{"formula": "Al4PAs2Sb", "sg": "Pmm2", "xc": "PBEsol", "crystal density [g/cm3]": 3.595, "mean distance to the closest neighbouring atom [Å]": 2.444, "a-axis lattice constant [Å]": 4.065, "b-axis length [Å]": 8.149, "cell parameter along the c axis [Å]": 5.723, "⟨dNN⟩ (Al site, 4-fold coordination) [Å]": 2.491}